DFT results

At the r²SCAN level, Na2OsO7 (space group #4) shows a field gradient Vzz (Os) of -45.6 ×10²¹ V/m², a field gradient's asymmetry (Os) of 0.56, a quadrupole coupling size (Os) of 949 MHz and a highest NQR line (Os) of 499 MHz.
According to r2SCAN+rVV10, the potassium ruthenium bromide KRuBr5 (space group #2) has a magnetic moment of 0.00 μB per atom.
At the r²SCAN level, the hafnium titanium gold nitride HfTiAuN (space group #63) shows a field gradient Vzz (Hf) of -14.4 ×10²¹ V/m², a field gradient's asymmetry (Hf) of 0.57, a quadrupole coupling size (Hf) of 1176 MHz and a highest NQR line (Hf) of 244 MHz.
At the r2SCAN + spin-orbit coupling level, intermetallic Ni7Rh2Pd (space group #2) shows an orbital moments (spins along [1 0.30 −0.04], Rh) of 0.055 μB, an orbital moments (spins along [1 0.30 −0.04], Pd) of 0.019 μB, an orbital moments (spins along [−0.61 1 −0.63], Rh) of 0.054 μB and an orbital moments (spins along [−0.61 1 −0.63], Pd) of 0.025 μB.
According to r2SCAN+U, the lithium europium palladium arsenide LiEuPd2As2 (space group #164) has a Curie Weiss temperature of -36 K.
According to r2SCAN with HSE06 band edges, Nb vacancy in monoclinic AlNbO4 (space group C2/m) (in the growth that favours it most) has a formation energy with Fermi level at valence band top (charge +3) of 3.97 eV, a formation energy with Fermi level at valence band top (charge +2) of 4.51 eV, a formation energy with Fermi level at valence band top (charge +1) of 5.86 eV, a formation energy with Fermi level at valence band top (charge 0) of 7.07 eV, a formation energy with Fermi level at valence band top (charge -1) of 8.93 eV and a formation energy with Fermi level at valence band top (charge -2) of 11.99 eV.
At the r²SCAN level, intermetallic TiAu4 (space group #71) shows a field gradient's asymmetry (Ti) of 0.16.
According to r2SCAN+rVV10, 1L MoSSe (S side down) contacted by 1T-TaS2 has a change of vacuum level on adding the sheet of -0.804 eV.
According to r2SCAN + spin-orbit coupling, electrons in Sr3B6O11F2 (space group P21) has a Seebeck coefficient at 900 K (doping 1e+21 per cm³) of -53 μV/K.
According to r2SCAN+rVV10, BaSrAs (space group F-43m) has a plasma frequency of 0.84 eV, a rms Fermi velocity of 1.96 ×10⁵ m/s and a resistivity times mean free path of 166 ×10⁻¹⁶ Ω m².
According to r2SCAN+rVV10, a random alloy of Mg0.5Mn0.5Se (space group P63mc) has a mixing energy of 7.5 meV/atom, an interaction parameter of 0.060 eV per shared site and a net spin moment of 0.00 μB/atom.
At the r2SCAN with HSE06 band edges level, a Ta antisite on the Y site in M-TaYO4 (space group #15) (Δμ at the growth limit of lowest defect ΔHf) shows a formation energy with Fermi level in mid gap of -1.05 eV.